DFT results

With DFT-PBEsol, we obtain for perovskite MgGeO₃ an electron effective mass m* of 0.38 m0.